Computed values

non-crystalline Ga-Zn oxide of metal composition Ga:Zn = 1:5, Zn atom (bonded to 3 O; to 4 O without the defect; 1.77 Å from the defect) at an O vacancy (charge 0; the missing O was bonded to 4 Zn; nearest metals Zn at 1.3 Å, Zn at 1.7 Å, Zn at 1.8 Å, Zn at 2.9 Å and Zn at 3.5 Å) | r2SCAN meta-GGA (remark: such values missed their lab check; a learned potential made the glass) | ⁶⁷Zn quadrupolar coupling constant C_Q -9.0 MHz | EFG tensor asymmetry 0.32